Computed values

1. +2 charged peroxide defect (self-trapped holes) in amorphous indium gallium zinc oxide (In:Ga:Zn = 2:3:1): HISS (remark: a learned potential made the glass; not checked against measurements, and a related check on crystals missed) SD of ε(+2/0) over sites at the valence band top 0.21 eV, site-to-site standard deviation of the +2/0 thermodynamic transition level measured from the valence band maximum (sites at the valence band edge) 0.24 eV
2. peroxide defect (q = +2) formed by hole self-trapping in amorphous In-Ga oxide with In:Ga = 1:1: DD-PBE0 (remark: a learned potential made the glass; not checked against measurements, and a related check on crystals missed) SD of ε(+2/0) over sites at the valence band top 0.26 eV, site-to-site standard deviation of the +2/0 thermodynamic transition level measured from the valence band maximum (sites at the valence band edge) 0.20 eV